DFT results

[RPBE on r2SCAN geometries] interstitially incorporated Zr in amorphous Mo2C, starting positions at the largest voids, after relaxation, mean over sites (remark: the same calculation in r2SCAN missed its lab check; a learned potential made the glass; other atoms move most in some hops; single hops understate the barrier to diffusion): min Em (single hop) = 3.33 eV, solution energy at the transition state of the lowest-barrier hop (bulk Zr reference) = 3.53 eV
[HSE06] rhombohedral barium titanate (R3m), substitutional Na on the Ti site: most positive stable charge state = 0.00 e, lowest charge state that is stable = -3 e